The iron–lithium complex (Fe_Ga–Li_Ga) in wurtzite GaN (charge -2, spin 5/2, about Cs symmetry, nucleus: Ga with 4 N at 1.88 to 1.99 Å, 3.14 Å from the atom with the most spin, mean of 2 alike) was studied in HSE (remark: the isotropic part lacks core polarization), where its smallest-magnitude principal value of the ⁶⁹Ga hyperfine tensor equals 14.0 MHz, its gallium-69 hyperfine parameter along the principal axis of second-strongest coupling equals 14.8 MHz and its largest-magnitude principal value of the ⁶⁹Ga hyperfine tensor equals 18.7 MHz.